formula; symmetry; system; method; density of states within about 0.4 eV of the Fermi energy [states/eV per atom]
Y2Ni3AlSi4; P-4m2, No. 115; neutral silicon monovacancy (V_Si) (site 1 of 3), 30 atoms/cell; DFT-PBEsol; 0.396
SrMg2Pt; R3m; In substituting for Mg (site 2 of 2), 25% In; r2SCAN+SOC; 0.516